DFT results

Task: estimate the r2SCAN meta-GGA result for an O atom (bonded to 2 In and 1 Ga; 3.51 Å from the defect) at interstitial H (charge -1; as a hydroxyl; nearest metals Ga at 2.4 Å, In at 2.5 Å, In at 2.7 Å, In at 2.7 Å and In at 2.8 Å) in indium gallium oxide (amorphous, 2 In per 1 Ga) (remark: not checked against measurements; a learned potential made the glass; metals trap two of the electrons, and in HSE06 such forms are almost never as stable as charge +1; without the cell's charged background, about 0.2 eV higher per unit of positive charge; with the core hole its sign may differ).
Answer: initial-state O 1s binding-energy shift (relative to its element's mean in the defect-free film) -1.01 eV and initial-state O 1s binding-energy shift (relative to the same atom without the defect) -0.47 eV

Q: What does HSE06 hybrid DFT give for the (V_O + Sc_Hf) complex in monoclinic hafnia (4-fold Hf-coordinated O site, mean distance 2.20 Å, total magnetic moment 1 μB for q = 0 and 0 μB for q = -1, metastable configuration for q = 0)?
A: The mass-weighted displacement ΔQ between the charge states (0/-1) is 2.79 amu^½ Å and the largest displacement of an atom between the charge states (0/-1) is 0.11 Å.

Task: estimate the r2SCAN+rVV10//rev-vdW-DF2 result for the surface reaction Ni(CO)2_ads → Ni(CO)_ads + CO_ads on Ni2Al3(10-11), Al termination (remark: this method puts whole depositions too far uphill).
Answer: reaction energy (each species adsorbed separately) 0.31 eV

Q: What does rev-vdW-DF2 give for the reaction CNH2* → NH2* + C* on Sc/Si-terminated ScSi(010) (axes c < a < b)?
A: The C-N distance in the transition state (breaking bond) is 2.15 Å, the magnitude of the transition state's imaginary frequency (rigid slab) is 420 cm-1, the net Bader charge on the adsorbate in the transition state is -2.09 e and the zero-point correction to the forward barrier is -0.11 eV.

Task: estimate the r2SCAN with half a core hole result for an O atom (of a hydroxyl; neighbours Ga at 2.09 Å (which has 5 O), In at 2.23 Å (5 O), In at 2.35 Å (6 O); H at 1.007 Å; 1.01 Å from the defect) at interstitial H (charge +1; as a hydroxyl; nearest metals Ga at 2.3 Å, In at 2.4 Å, In at 2.6 Å, Ga at 2.7 Å and In at 2.9 Å) in indium gallium oxide (amorphous, 1 In per 2 Ga) (1 eV broadening applied, energy calibrant: measured ZnO peak) (remark: not checked against measurements; a learned potential made the glass).
Answer: peak cross-section of the O K-edge absorption (1st of 4 peaks) 0.73 Mb, peak cross-section of the O K-edge absorption (2nd of 4 peaks) 0.80 Mb, peak cross-section of the O K-edge absorption (3rd of 4 peaks) 1.14 Mb and peak cross-section of the O K-edge absorption (4th of 4 peaks) 1.20 Mb

Task: estimate the LAK on r2SCAN geometries result for an O atom (bonded to 2 Ga and 1 Zn; 3.69 Å from the defect) at interstitial H (charge +1; as a hydroxyl; nearest metals Ga at 2.4 Å, Zn at 2.4 Å, Ga at 2.7 Å, Ga at 2.7 Å and Zn at 2.9 Å) in amorphous Ga-Zn oxide (Ga:Zn = 1:1) (remark: such values missed their lab check; a learned potential made the glass; includes a lasting rearrangement of the glass).
Answer: quadrupole coupling C_Q of ¹⁷O 5.39 MHz

Q: What does PBE0-D3(BJ)//ωB97X-D3(BJ) give for the gas-phase protolysis HfCl3I + HI → HfCl2I2 + HCl (remark: the same calculation in ωB97M-V missed its lab check on activation energies)?
A: The activation enthalpy at 298 K (from separated reactants, singlet path) is 22.6 kJ/mol.

Q: What does HSE06 + one-dimensional multiphonon theory give for the (Ti_Si + C_Si) complex in beta-silicon nitride (total spin moment of 0 μB in the 0 charge state and 1 μB in the -1 charge state, with a metastable structure in the -1 charge state) (remark: such values missed their lab check badly, and real capture can be far faster)?
A: The direct multiphonon capture cross-section at 300 K (electron capture at charge 0) is 3.5e-19 cm², the direct multiphonon capture cross-section at 150 K (electron capture at charge 0) is 2.9e-19 cm², the direct multiphonon capture cross-section at 450 K (electron capture at charge 0) is 6.7e-19 cm², the direct multiphonon capture coefficient at 300 K (electron capture at charge 0) is 4.8e-12 cm³/s and the activation energy of the capture cross-section near 300 K (electron capture at charge 0) is 0.03 eV.

Task: estimate the r2SCAN meta-GGA result for cubic (zinc blende) ZnO with 8.33 cation% substitutional Na and compensating O vacancies (4.17% of O sites) (0 GPa, Zn44Na4O46 quasirandom supercell, single configuration) (remark: the same calculation in HSE06 missed its lab check).
Answer: calculated band gap (counting any defect levels) 1.03 eV

Q: What does DFT (PBEsol) give for Ni hopping between interstitial positions in zinc-blende ZnS (path: the lowest for long-range travel, charge 0) (remark: not checked against measurements)?
A: The migration barrier is 0.62 eV, the migration volume (positive if pressure raises the barrier) is 0.5 Å³, the slope of the migration barrier with tensile biaxial strain in the (001) plane (minimum over orientations) is -5 meV/%, the slope of the migration barrier with tensile biaxial strain in the (001) plane (maximum over orientations) is -1 meV/%, the slope of the migration barrier with tensile strain under uniaxial stress along [110] (minimum over orientations) is -20 meV/% and the slope of the migration barrier with tensile strain under uniaxial stress along [110] (maximum over orientations) is 19 meV/%.

Task: estimate the r2SCAN+rVV10//rev-vdW-DF2 result for the reaction HfCp2Cl2(g) + SiH3N(CH3)2(g) → HfSi(s) + 2 CpH(g) + CH3NCH2(g) + 2 HCl(g) (remark: this method missed its lab check, putting depositions too far uphill).
Answer: electronic reaction energy 5.40 eV, reaction free energy with each gas at 1 bar (200 °C) 3.15 eV, reaction free energy with each gas at 1 bar (300 °C) 2.72 eV and reaction free energy with each gas at 1 bar (400 °C) 2.29 eV

Task: estimate the HSE06 hybrid DFT result for N_O in ordered Hf0.5Zr0.5O2 (Pc) (O site, 2 Hf + 1 Zr neighbours at a mean 2.11 Å, net moment 1 μB at charge +2 and 0 μB at charge +1, metastable form at charge +2) (remark: such barriers missed their lab check, and real ones can be far lower).
Answer: classical capture barrier from the configuration-coordinate curves (electron capture at charge +2) 1.55 eV and Marcus capture barrier (electron capture at charge +2) 1.25 eV

Q: What does rev-vdW-DF2 give for a bilayer of PtSSe (Se-Pt-S from the bottom) on GaS midway between AbbA BcA and AbbA CaB stacking (sites labeled bottom to top, uppercase for anions and lowercase for cations, strained to the same lattice parameter) (remark: not checked against measurements; sensitive to the choice of valence shells)?
A: The energy relative to AbbA BcA stacking is 11.73 meV per unit cell and the interlayer spacing between the facing atomic planes is 3.234 Å.

Q: What does RPBE//rev-vdW-DF2 give for the reaction SiH4* → SiH3* + H* on Si-terminated IrSi(011) (axes b < a < c) precovered with 2.5 CH2CHCH2 per nm² (surface cell area 1.57 nm²)?
A: The reverse activation barrier from the separately adsorbed products is 2.00 eV.

Q: What does r2SCAN meta-GGA give for polar orthorhombic HfO2 (space group 29) with cation-site La at 6.25% and compensating O vacancies on 1.56% of the O sublattice ((001) film, 0% biaxial strain, Hf30La2O63 SQS cell, homogeneous polarization switching with polar and spacer layers interchanged) (remark: the same calculation in r2SCAN+rVV10 missed its lab check; real films switch at far lower fields)?
A: The intrinsic coercive field from the path's steepest slope (forward) is 16.7 MV/cm and the intrinsic coercive field from the path's steepest slope (backward) is 8.3 MV/cm.

Task: estimate the HSE06 hybrid DFT result for Mn_Al in alpha-aluminum oxide (R-3c) (charge 0, spin 2, about C1 symmetry, nucleus: Mn with 6 O at 1.88 to 2.08 Å, part of the defect and with the most spin) (remark: not checked against measurements).
Answer: quadrupole coupling eQVzz/h of ⁵⁵Mn 79.6 MHz and field-gradient asymmetry η 0.15

Task: estimate the r2SCAN meta-GGA result for B migration by the interstitial mechanism in wurtzite BeO (P63mc) (path: the lowest for long-range travel, charge +3) (remark: depends on the cell's size; not checked against measurements).
Answer: migration barrier 1.81 eV, migration volume (positive if pressure raises the barrier) 7.4 Å³, slope of the migration barrier with tensile biaxial strain in the (001) plane -161 meV/%, slope of the migration barrier with tensile strain under uniaxial stress along [100] (minimum over orientations) -99 meV/% and slope of the migration barrier with tensile strain under uniaxial stress along [100] (maximum over orientations) -36 meV/%

Q: What does r2SCAN ΔSCF give for an O atom (bonded to 1 Si at 1.60 Å and 1 La at 2.20 Å with an angle of 137°; bonded to the added La; 4.5 Å into the amorphous SiO2 from the electrode's outer plane) at La on Si's site (3.0 Å into the amorphous SiO2 from the electrode's outer plane) in a stack of amorphous SiO2 capacitor with W(110) electrodes and 1.8 excess O atoms per nm² (remark: atoms' shifts narrowly missed their lab check; one small model of the interface; the stack has a lower, rebuilt form; includes a wider rearrangement of the stack; atoms move off their sites; the shift's zero is unsure by a few tenths of an eV)?
A: The core-level O 1s binding-energy shift (relative to the mean line 3 to 5.5 Å from the metal in the amorphous SiO2 without the defect) is -1.91 eV.

Q: What does ωB97M-V/SMD//B3LYP-D4 with 12 explicit outer waters give for the aqueous species TeO2(H3SiO4)(OH)3²⁻ (octahedral, singlet, ligand bound by 1 O, protonated at O ×3; ligand, in any protonation state: silicate)?
A: The total intrinsic atomic orbital charge on the outer waters is -0.43 e.

Task: estimate the r2SCAN+rVV10 result for the reaction Si-CH3 + H2S → Si-SH + CH4 of one molecule with one Si-CH3 bond in organosilicate glass (SiCOH) with one methyl group to each Si (modelled as Si22C22O33H66) (at one 1.85 Å bond picked for a low product, with the attacked Si bonded to 2 O and 2 C, and the leaving C to 3 H and 1 Si at angles of 111°, 111° and 112° to the bond) (remark: this method missed its lab check on reaction energies; the glass is a bond-switching model).
Answer: reaction energy (from the free gas and the empty glass, with the by-product removed to the gas, negative if favourable) -0.81 eV

Q: What does optB88-vdW on rev-vdW-DF2 geometries give for an ordered monolayer of the carboxylic acid C8H8O2 (R-COOH → RCOO* + H*, R = benzyl, H* on a surface anion) on pristine (001) facet of monoclinic-phase WO3 (remark: this kind of calculation missed its lab check; at one density or more, protons moved, so the layer isn't quite the equation's product)?
A: The packing density with the lowest energy per molecule (out of 1.84 and 3.69) is 3.69 molecules/nm².

Task: estimate the HSE06 hybrid DFT result for Pb_Al in monoclinic Al7BN8 (Cm) (ordered alloy, Wyckoff position 4b, coordinated by 4 N at an average distance of 1.90 Å).
Answer: distance from the Pb atom to its nearest neighbour, N (charge -3) 2.20 Å and displacement of the Pb atom from the lattice site (charge -3) 0.20 Å

Task: estimate the PBEsol on HSE06 geometries result for Cu_Hf in hafnon (hafnium silicate) (charge -1, spin 1, about C2v symmetry, nucleus: Cu with 6 O at 1.99 to 2.18 Å, part of the defect and with the most spin) (remark: not checked against measurements).
Answer: quadrupole coupling eQVzz/h of ⁶³Cu 8.76 MHz

Task: estimate the r2SCAN on r2SCAN+rVV10 geometries result for a Ge atom (in GeI2; bonded to 2 I, and to 2 O of the surface) of the adsorbed product of the step O-H* + O-GeI3* → (O)2GeI2* + HI (earlier: GeI4 binds at O-H and loses I as HI) on non-crystalline SiO2 carrying 4.1 OH per nm² of surface (adsorbed at an areal density of 0.69/nm²) (remark: one small patch, and a learned potential made the glass; the surface is metastable, as it has a lower form; the product may have lower forms).
Answer: Bader charge of Ge (ground state) 1.70 e, Bader charge of Ge (with the core hole, counting its charge) 1.63 e and adsorbate's gain of Bader electrons with the core hole (which overstates the charge transfer) 0.31

Task: estimate the DD-r2SCAN result for F on O's site next to interstitial F in InGaZnO4 (P2/m) (with its cations ordered, on the O site with 2 Ga + 2 Zn neighbours at a mean 1.99 Å, net spin 1 μB at charge +1 and 0 μB at charge 0).
Answer: transition level above valence band (+1/0) 1.07 eV and transition level below conduction band (+1/0) 3.01 eV

Task: estimate the DFT (PBEsol) result for (Ba, Zr) co-substituted perovskite SrTiO3 (1 Ba on Sr sites and 1 Zr on Ti sites per 8 formula units) (one quasi-random cell, stress-free, space group R3, pseudocubic axes a ≤ b ≤ c) (remark: not checked against measurements; omits the quantum motion that keeps real SrTiO3 non-polar; includes local shifts around the defects).
Answer: mean polar displacement of Ti along a 0.079 Å, mean polar displacement of Ti along b 0.079 Å and mean polar displacement of Ti along c 0.079 Å

Task: estimate the optB88-vdW//rev-vdW-DF2 result for CH3Br adsorbed on Al-terminated D023-ZrAl3(110) (remark: the same calculation in rev-vdW-DF2 missed its lab check).
Answer: adsorption energy (negative if bound) -0.46 eV and formation energy (against CH4(g), HBr(g) and H2(g)) 0.27 eV

Q: What does HSE06 ΔSCF on r2SCAN geometries give for the (P_S + F_S) complex in molybdenite (molybdenum disulphide) (P63/mmc) (2H polytype, at the measured lattice, charge 0, atom: Mo with 1 F at 2.23 Å, 4 S at 2.37 to 2.40 Å and 1 P at 2.41 Å, 2.2 Å from the defect) (remark: such values missed their lab check, which had only other elements)?
A: The core-level Mo 3d binding-energy shift (relative to the perfect crystal) is -0.04 eV.

Task: estimate the RPBE on rescaled r2SCAN geometries result for a free-standing 0.91 nm thick (010) film of TiSi (Pnma) (5 atomic layers, 300 K, current along [001]) (remark: not checked against measurements; very sensitive to the Fermi level).
Answer: ballistic conductance per width 1.78 G₀/nm, ballistic conductance per cross-sectional area 0.150 ×10¹⁵ S/m², ratio to the bulk's ballistic conductance per area 0.640 and ratio to the bulk's conductivity (at the same constant relaxation time) 0.323

Q: What does DFT (PBEsol) give for KNbO3 crystallized in a perovskite lattice ((111) film at 0% biaxial strain, space group Cm, pseudocubic axes a ≤ b ≤ c, single domain at 0 K and fixed strain) (remark: the same calculation in r2SCAN+rVV10 missed its lab check; functionals give different space groups; the cell is polar, so this may be a frozen ferroelectric's response)?
A: The permittivity between fields of ±1 MV/cm (normal to the film) is 54.6, the polarization induced by 1 MV/cm (normal to the film, in the stiffer sense) is 4.50 μC/cm² and the energy density stored at 1 MV/cm (normal to the film, in the stiffer sense) is 2.25 J/cm³.

Q: What does PW6B95-D3(BJ)//ωB97X-D3(BJ) give for the gas-phase protolysis IrF6 + CH3C(O)OH → Ir(CH3C(O)O)F5 + HF (remark: the same calculation in ωB97M-V missed its lab check on activation energies; strong spin-orbit coupling is left out)?
A: The activation enthalpy at 298 K (from separated reactants, quartet path) is 117.1 kJ/mol.

Task: estimate the r2SCAN meta-GGA result for orthorhombic zirconium dioxide (ZrO2) (Pca21) (polar orthorhombic structure with a > c > b, (001) plane sheared in the [100] direction, all other stresses relaxed to zero) (remark: this method missed its lab check; the functionals may not fail in the same way).
Answer: ideal shear strength (first peak of the true stress) 4.50 GPa and ratio of the ideal strength to the shear modulus 0.053